Within DFT (PBEsol), tetragonal La$_2$Ag$_3$CuAl$_4$ (#115) is found to have a formation energy from the elements of -0.36 eV/atom.
Within DFT (r2SCAN), orthorhombic Y$_2$Pd$_6$PS$_7$ (#23) (middle dopant–dopant configuration) is found to have a DOS within ~0.4 eV of E$_F$ of 0.237 states/eV per atom.